Simulation summary

With DFT-r2SCAN, we obtain for V3Zn3N [No. 227] a computed band gap of 0.00 eV.
Calculations on VSi2O6 [Pbca] with DFT-HSE06 yield a computed band gap of 2.78 eV.
With DFT-HSE06, we obtain for TlHgInF2 [No. 11] a computed band gap of 0.18 eV.
With DFT-r2SCAN, we obtain for BaRuGaP [No. 129] a computed band gap of 0.00 eV.
Calculations on KNa2UF6 [R3] with DFT-HSE06 yield a computed band gap of 2.14 eV.
Calculations on TlTbMgBr6 [No. 163] with DFT-HSE06 (remark: 4f levels left out) yield a computed band gap of 4.47 eV.
Calculations on CuAuSe2S2 [No. 11] with DFT-HSE06 yield a computed band gap of 0.67 eV.
With DFT-HSE06, we obtain for GdBi2O4F [No. 123] a computed band gap of 2.24 eV.